Zn$_{3}$S$_{2}$Se [P3m1] | DFT-r2SCAN (remark: doubtful: it includes the strain energy of another functional's geometry) | formation enthalpy -0.95 eV per atom